BaMgAl₂Si (space group No. 44) was studied in optB88-vdW (remark: doubtful: it includes the strain energy of another functional's geometry), where its formation energy per atom equals -0.3 eV atom⁻¹.
BaSrAg₂AsSb (space group No. 44) was studied in r2SCAN, where its average distance d_avg from Sr to the 12 nearest atoms equals 3.502 Å.
Within r2SCAN, the (11-20) surface of MgAu2AgAl2 (space group P-3m1) (9.0 Å film) is found to have an E_vac − EF of 4.6 eV.
Within r2SCAN+D3(BJ)-ATM+SOC, a neutral missing Pt atom (v_Pt) (site 1 of 4) in Ca₂HfPt₇P₃ (space group No. 119) (26-site supercell) is found to have an electronic DOS in a window of about ±0.4 eV centered on the Fermi energy of 0.319 states/eV per atom.